DFT results

r2SCAN's bands fitted to HSE06's (with spin-orbit coupling) run on Cu₂InGaS₄ (I4̄) finished: Eg used (HSE06+SOC) = 1.67 eV
r2SCAN's bands fitted to HSE06's (with spin-orbit coupling) run on ZnSnF₄ (P1̄) finished: Eg used (HSE06+SOC) = 4.43 eV
r2SCAN's bands fitted to HSE06's (with spin-orbit coupling) run on GeSeS (P2₁/c) finished: Eg used (HSE06+SOC) = 2.58 eV
r2SCAN's bands fitted to HSE06's (with spin-orbit coupling) run on zinc-blende GeSi (F4̄3m) finished: Eg used (HSE06+SOC) = 1.03 eV
r2SCAN's bands fitted to HSE06's (with spin-orbit coupling) run on CsSn₂(AsO₄)₃ (R3̄), temperature: 900, bands: hse06, carriers: holes, doping: 19 finished: Eg used (HSE06+SOC) = 4.44 eV
r2SCAN's bands fitted to HSE06's (with spin-orbit coupling) run on Bi₂GeTe₄ (R3̄m) finished: Eg used (HSE06+SOC) = 0.08 eV
r2SCAN's bands fitted to HSE06's (with spin-orbit coupling) run on HgIn₄P₄S (I4̄), temperature: 900, bands: hse06, carriers: holes, doping: 19 finished: Eg used (HSE06+SOC) = 0.99 eV
r2SCAN's bands fitted to HSE06's (with spin-orbit coupling) run on Sc2SeS2 (Fddd), temperature: 300, bands: hse06, carriers: holes, doping: 19 finished: Eg used (HSE06+SOC) = 1.55 eV
r2SCAN's bands fitted to HSE06's (with spin-orbit coupling) run on Zn₂TeS (I4̄2d), temperature: 300, bands: hse06, carriers: electrons, doping: 19 finished: Eg used (HSE06+SOC) = 2.30 eV
r2SCAN's bands fitted to HSE06's (with spin-orbit coupling) run on Ga₂AlN₃ (Imm2) finished: Eg used (HSE06+SOC) = 3.77 eV
r2SCAN's bands fitted to HSE06's (with spin-orbit coupling) run on Cu2GaAlTe4 (I-4) finished: Eg used (HSE06+SOC) = 1.39 eV
r2SCAN's bands fitted to HSE06's (with spin-orbit coupling) run on MgIn2S4 (Fd-3m) finished: Eg used (HSE06+SOC) = 2.73 eV
r2SCAN's bands fitted to HSE06's (with spin-orbit coupling) run on BaU₂O₇ (I4₁/amd) finished: Eg used (HSE06+SOC) = 3.64 eV
r2SCAN's bands fitted to HSE06's (with spin-orbit coupling) run on MgCdTeS (P3m1) finished: Eg used (HSE06+SOC) = 1.37 eV
r2SCAN's bands fitted to HSE06's (with spin-orbit coupling) run on InS (P6₃/mmc) finished: Eg used (HSE06+SOC) = 1.70 eV
r2SCAN's bands fitted to HSE06's (with spin-orbit coupling) run on chalcopyrite CuGaTe₂ finished: Eg used (HSE06+SOC) = 1.18 eV
r2SCAN's bands fitted to HSE06's (with spin-orbit coupling) run on Cd2ZnSe3 (Cc) finished: Eg used (HSE06+SOC) = 1.62 eV
r2SCAN's bands fitted to HSE06's (with spin-orbit coupling) run on Cd5Te4S (R3m) finished: Eg used (HSE06+SOC) = 0.83 eV
r2SCAN's bands fitted to HSE06's (with spin-orbit coupling) run on CdGeN₂ (Pna2₁) finished: Eg used (HSE06+SOC) = 2.27 eV
r2SCAN's bands fitted to HSE06's (with spin-orbit coupling) run on TeSe (P1) finished: Eg used (HSE06+SOC) = 0.86 eV
r2SCAN's bands fitted to HSE06's (with spin-orbit coupling) run on Cu₂SiSe₃ (Cc) finished: Eg used (HSE06+SOC) = 1.47 eV
r2SCAN's bands fitted to HSE06's (with spin-orbit coupling) run on AgZn₂InS₄ (Pmn2₁), temperature: 900, bands: hse06, carriers: holes, doping: 19 finished: Eg used (HSE06+SOC) = 2.26 eV
r2SCAN's bands fitted to HSE06's (with spin-orbit coupling) run on ScSb3Te6 (R-3m) finished: Eg used (HSE06+SOC) = 0.87 eV
r2SCAN's bands fitted to HSE06's (with spin-orbit coupling) run on Li2SnS3 (C2/c) finished: Eg used (HSE06+SOC) = 2.32 eV